DFT results

| compound | space group | system | theory | mean distance from Nb to its 8 nearest neighbours [Å] |
|---|---|---|---|---|
| Nb5V5Cr2 | Pmma | 2 + 2 superlattice | r2SCAN | 2.759 |